At the GFN1-xTB (tight binding) level, Sn substituting for C in Si4CGe3 (space group Pmm2) (1 in 4) shows a calculated E_LUMO − E_HOMO of 0.000 eV.
At the optB88-vdW level, the (100) facet of Y4SiGeS2 (space group No. 119) (thickness t = 5.6 Å) shows a work function φ of 3.68 eV.
At the r2SCAN+rVV10 level, the (010) facet of V2FePt3 (space group No. 65) (thickness t = 17.0 Å) (remark: not the ground state; doubtful: it includes the strain energy of another functional's geometry) shows a surface formation energy of 2.88 J/m².
At the TASK level, a Ga atom occupying a Mn lattice site (Ga_Mn) in K6MnTe4 (space group No. 186) (1 out of 4) shows a total spin magnetic moment of the cell of 16 Bohr magnetons and a largest on-site spin moment of 4.524 Bohr magnetons.
At the DFT-LDA level, B substituting for Si in BeAg2SiS4 (space group I-4) (1 in 5) shows a calculated width of the largest electronic gap close to EF of 2.021 eV and a calculated E_LUMO − E_HOMO of 0.000 eV.
According to HISS, K2AgVS4 (space group No. 70) has a calculated bandgap of 2.76 eV.
At the mTASK level, a two-dimensional crystal of YSI (space group No. 59) (1L) shows an IP of 7.26 eV.
According to HSE06 hybrid DFT, the (001) surface of Co3Si (space group Cmcm) (5.5 Å film) (remark: doubtful: the cells may be in different spin or electronic states, so their differences needn't come from the stated change) has a magnetic moment per atom of 1.23 μB/atom.
At the optPBE-vdW level, Nb3Hf3GeSi2 (space group No. 189) (remark: doubtful: it includes the strain energy of another functional's geometry) shows a formation energy from the elements of -0.45 eV/atom.
At the r2SCAN meta-GGA level, the (100) surface of IrGe (space group Pnma) (11.1 Å film) shows an average nearest-neighbor distance of 2.450 Å, a height difference between the highest and lowest nuclei in the film of 10.09 Å and a min. internuclear distance of 2.425 Å.
According to HSE06 hybrid DFT, Pd substituting for Pt in Ir3Pt (space group P4/mmm) (1 in 8) has an electronic density of states near the Fermi level (within about 0.4 eV) of 0.833 states/eV per atom.
According to PBEsol+DMFT, the (100) surface of MgPt2Ni (space group I4/mmm) (7.8 Å film) has a largest long-lived d-shell local moment in the paramagnetic state of 0.752 Bohr magnetons, a maximum instantaneous local moment of a d shell of 1.057 Bohr magnetons and a ratio of the quasiparticle effective mass to the band mass of 2.523.
According to r2SCAN meta-GGA, the (001) facet of AuAl (space group No. 129) (thickness t = 10.5 Å) has a work function φ of 4.17 eV.
According to DFT (PBEsol), Sb substituting for Te in Rb2Cu2TiTe4 (space group C222) (1 in 16) (remark: doubtful: the moment doesn't fit the electron count, so bands are partly filled on this k-mesh) has a calculated width of the largest electronic gap close to EF of 0.540 eV and a calculated E_LUMO − E_HOMO of 0.000 eV.
At the HSE06 hybrid DFT level, Sc6AlN7 (space group Immm) shows a calculated width of the largest electronic gap close to EF of 1.134 eV and a calculated E_LUMO − E_HOMO of 1.134 eV.
According to r2SCAN meta-GGA, the (100) facet of ordered SnS0.2Se0.8 (space group No. 139) (thickness t = 6.3 Å) (remark: doubtful) has a work function φ of 4.20 eV.
At the HSE06 hybrid DFT level, a Pb atom occupying a Mg lattice site (Pb_Mg) in wolframite-type MgMoO4 (1 out of 4) shows a substitution energy E_sub of 4.66 eV.
According to MACE-MPA-0 (machine-learned potential), the (110) surface of Zr4TiZn (space group P4/mmm) (8.7 Å film) has a surface formation energy of 1.43 J/m².
According to MS2, TaVGe (space group No. 189) has a magnetic moment per atom of 0.42 μB/atom.
At the r2SCAN meta-GGA level, a Mg atom occupying a Bi lattice site (Mg_Bi) in Ti6ZnBi (space group No. 200) (1 out of 4) shows an a-axis lattice constant of 5.163 Å, an average bond length at the dopant site (12 nearest neighbors) of 2.881 Å and a per-atom volume change ΔV/V0 of -0.654 %.
At the DFT (PBEsol) level, the (100) facet of SrZn2InGa (space group No. 107) (thickness t = 6.6 Å) (remark: doubtful) shows an electronic density of states near the Fermi level (within about 0.2 eV) of 0.487 states/eV per atom.
At the rSCAN level, a Pb atom occupying a Mo lattice site (Pb_Mo) in B2 Mo0.5W0.5 (25% Pb substitution) shows an electronic density of states near the Fermi level (within about 0.4 eV) of 0.840 states/eV per atom.
According to r2SCAN meta-GGA, BaMnAlIn2 (space group No. 123) has a density of 6.005 g/cm³, an average nearest-neighbor distance of 2.677 Å, an average distance between Al and its 2 nearest neighbours of 2.404 Å and an average distance between In and its 2 nearest neighbours of 2.540 Å.
At the r2SCAN+SOC level, a neutral In-on-Sc antisite (In_Sc) in Sc2In3 (space group No. 83) (calculated in a cell of 30 atoms) shows an electronic density of states near the Fermi level (within about 0.4 eV) of 0.619 states/eV per atom.